Calculated properties

Q: What does HSE06 ΔSCF on r²SCAN+rVV10 geometries give for a surface Zr atom (bonded to 6 O, and to Cl of the adsorbate; 0.9 Å below the adsorbate-free surface's top heavy atom; one of 2 alike) beside intact adsorbed SiCl4 on clean (-111) face of ZrO$_{2}$ in the monoclinic phase (coverage 0.75 per nm²) (remark: its lab check passed, but had no case like this; its calibration, in a metal, may not carry over; at best metastable, as a reacted form is lower; less sure for a transition metal in a compound)?
A: The binding energy E$_{b}$ of the zirconium 3d5/2 level with respect to the vacuum level of the surface without adsorbates (calibrated to one measured line) is 186.89 eV.

Task: estimate the HSE06 result for Pd on Ga's site in zinc-blende GaSb (F-43m) (remark: an unsure finite-size correction; may be too deep).
Answer: ZPL (e⁻ capture at q = 0) 0.60 eV, E$_{rel}$ (e⁻ capture at q = 0) 0.18 eV, average vibrational quantum for electron capture by a centre of charge 0 16 meV, lower-bound estimate of the Huang–Rhys parameter S for electron trapping in charge state 0 11.3, classical electron capture barrier ΔE$_{b}$ (initial charge 0) 0.26 eV and peak photon energy emitted if electron capture by the 0 charge state is radiative 0.43 eV

Q: What does r2SCAN give for a P substitutional on C neighboring a Ti substitutional on Si ($\mathrm{P_{C}}$–$\mathrm{Ti_{Si}}$) in 4H-SiC (4H polytype, charge +1, C3v symmetry, atom: the defect's P, with 3 Si and 1 Ti as neighbours)?
A: The Einstein frequency along the stiffest axis (all other atoms fixed) is 455 1/cm, the Einstein wavenumber along the intermediate principal axis (all other atoms fixed) is 452 1/cm and the lowest vibrational wavenumber from the single-atom partial Hessian (all other atoms frozen) is 430 1/cm.

Task: estimate the HSE06 result for a Hf substitutional on Al neighboring an O substitutional on N ($\mathrm{Hf_{Al}}$–$\mathrm{O_{N}}$) in AlN (charge -1, spin 1/2, about Cs symmetry, nucleus: Al with 4 N at 1.86 to 1.90 Å, 3.32 Å from the atom with the most spin, mean of 2 alike).
Answer: integrated spin magnetization in the atom's Voronoi volume 0.007 electrons, PAW-sphere s spin population of the atom 0.003 electrons, N$_{p}$↑ − N$_{p}$↓ in the atom's PAW sphere 0.003 electrons and d-projected spin magnetization within the atom's PAW sphere 0.001 electrons

Task: estimate the HSE06 ΔSCF result for a Zn atom (bonded to 3 O at 1.86 to 1.93 Å; 2.6 Å from the defect's centre; 1.1 Å into the amorphous InGaZn4O7 from the interface) at an O vacancy (charge +2; 2.2 Å into the amorphous InGaZn4O7 from the interface) in a stack of Al$_{2}$O$_{3}$ on InGaZn$_{4}$O$_{7}$ (both amorphous) (remark: atoms' shifts narrowly missed their lab check; one small model of the interface).
Answer: Zn 2p core-level shift relative to the same atom in the defect-free structure 1.40 eV

Q: What does optB86b-vdW give for a bilayer of GaSe-type Ga2SSe (S-Ga-Ga-Se from the bottom) on HfS2 in AbC CaaC stacking (sites lettered from the bottom, anions in capitals, strained to a common lattice) (remark: not checked against measurements)?
A: The potential step (top vacuum minus bottom vacuum) is 357.3 mV.

Task: estimate the binary-encounter-Bethe (BEB) theory on Hartree-Fock orbitals with an ωB97M-V threshold result for gaseous BMeI2 (name: diiodo(methyl)borane) (remark: this method missed its lab check).
Answer: peak value of the total electron ionisation cross-section Q$_{ion}$ 14.9 Å²

Q: What does r²SCAN+rVV10 on rev-vdW-DF2 geometries give for an ordered monolayer of the phosphonic acid C8H19O3P (R-PO(OH)2 → RPO3H* + ½ H2, R = octyl) on pristine Ti(0001) (3.37 molecules per nm², 1 per cell) (remark: not checked against measurements; r2SCAN+rVV10's magnetism here may be an artefact; a packing that reacted further is lower, so the layer may not last; without spin, though the layer may be magnetic)?
A: The per-molecule reaction energy ΔE$_{r}$ (from the uncoated surface and gaseous reactant, ΔE$_{r}$ < 0 favorable) is -4.78 eV.

Q: What does r²SCAN+rVV10 give for non-polar orthorhombic HfO$_{2}$ (space group Pbcn) co-doped with 3.12 cat.% Ca and 6.25 cat.% Ta (stress-free, one quasi-random Hf29Ta2CaO64 cell)?
A: The effective coordination number of tantalum is 5.7, the mean Ta bond length is 1.990 angstrom, the effective coordination number of hafnium is 5.8, the mean Hf bond length is 2.079 angstrom, the effective coordination number of calcium is 5.9 and the mean Ca bond length is 2.256 angstrom.

Q: What does r2SCAN give for a Zn atom (bonded to 4 O; to 5 O without the defect; 2.61 Å from the defect) at interstitial H (charge -1; as a hydroxyl; nearest metals Zn at 2.5 Å, Zn at 2.6 Å, Zn at 2.6 Å, Zn at 2.6 Å and In at 2.7 Å) in amorphous In-Ga-Zn oxide (In:Ga:Zn = 1:1:2) (remark: not checked against measurements; a learned potential made the glass; it may ionize in a larger cell; metals trap two of the electrons, and in HSE06 such forms are almost never as stable as charge +1; includes a lasting rearrangement of the glass; without the cell's charged background, about 0.2 eV higher per unit of positive charge; with the core hole its sign may differ)?
A: The Zn 1s binding energy shift in the initial-state approximation, relative to the Zn mean in the pristine film is 0.02 eV and the change in the atom's initial-state Zn 1s binding energy on introducing the defect is 0.10 eV.

Task: estimate the r²SCAN ΔSCF on r²SCAN+rVV10 geometries result for a C atom (bonded to 2 H, C and S) of intact adsorbed EtSH on Al$_{2}$O$_{3}$(1-102) (α phase, clean surface) (coverage 0.82 per nm²) (remark: not checked against measurements; at best metastable, as a reacted form is lower).
Answer: CLS of C 1s relative to C bonded to 2 H, C and S in ethanethiol vapour -0.17 eV, initial-state part of the C 1s shift (relative to C bonded to 2 H, C and S in gaseous EtSH) 0.93 eV and final-state (screening) part of the C 1s shift (relative to C bonded to 2 H, C and S in gaseous EtSH) -1.10 eV

Q: What does r²SCAN with a full core hole give for an O atom (of a hydroxyl; neighbours Zn at 2.06 Å (which has 4 O), Zn at 2.14 Å (5 O), Ga at 2.15 Å (5 O); H at 0.970 Å; 0.97 Å from the defect) at interstitial H (charge +1; as a hydroxyl; nearest metals Zn at 2.5 Å, Zn at 2.5 Å, Ga at 2.7 Å, Zn at 2.9 Å and Zn at 3.3 Å) in gallium zinc oxide (amorphous, 1 Ga per 5 Zn) (remark: such values missed their lab check; a learned potential made the glass)?
A: The change in oxygen K-edge X-ray absorption onset energy from that of the same atom without the defect is 1.04 eV and the shift of the intensity-weighted mean energy of the O K-edge absorption vs. the same atom with the defect absent is 0.53 eV.